First-principles data

HSE06 on r2SCAN geometries predicts that W-substituted InGaZnO4 (R3m, 11.1% of the Ga sublattice, 1.4×10²¹ cm⁻³) (Ga/Zn layer-ordered crystal, periodic neutral dopants on Cs sites, pristine r2SCAN cell, no SOC) (remark: not checked against measurements; another form is close in energy, and other methods may prefer it; unreliable, as the coarse k-mesh may polarize the carriers falsely) has a spin splitting of the valence band edge (minority minus majority) of 0.021 eV and a spin splitting of the conduction band edge (minority minus majority) of 0.033 eV.
HSE06 on r2SCAN geometries gives β-Ga2O3 (C2/m) with Ta on 8.33% of the Ga sites (3.2×10²¹ cm⁻³) (periodic array of neutral dopants, site beside 6 O, at the undoped r2SCAN lattice, site symmetry m, no spin-orbit coupling) (remark: not checked against measurements; unreliable, as the coarse k-mesh may polarize the carriers falsely; dopant states pin the Fermi level, so the carrier count is an estimate) a spin splitting of the valence band edge (minority minus majority) of 0.005 eV and a spin splitting of the conduction band edge (minority minus majority) of -0.110 eV.
HSE06 on r2SCAN geometries gives Cu-substituted ZnSe (F-43m, Zn-site dopant fraction 6.25%, dopant concentration 1.4×10²¹ cm⁻³) (periodic dopants in the neutral charge state, lattice vectors of the r2SCAN-relaxed undoped host, spin-orbit effects omitted) (remark: not checked against measurements; unreliable, as the coarse k-mesh may polarize the carriers falsely) a spin splitting of the valence band edge (minority minus majority) of 0.256 eV and a spin splitting of the conduction band edge (minority minus majority) of 0.007 eV.